Calculated properties

- a-InGaZnO4 cooled at a rate of 3 × 10¹² K/s, O atom (bonded to 3 Ga; 3.20 Å from the defect) at an O vacancy (charge 0; the missing O was bonded to 2 In and 1 Zn; nearest metals In at 1.8 Å, In at 1.9 Å, Zn at 2.0 Å, Ga at 3.0 Å and Zn at 3.4 Å): DFT (r2SCAN) (remark: such values missed their lab check; a learned potential made the glass) C_Q (e²qQ/h) of ¹⁷O 6.03 MHz, asymmetry parameter of the nuclear quadrupole interaction 0.49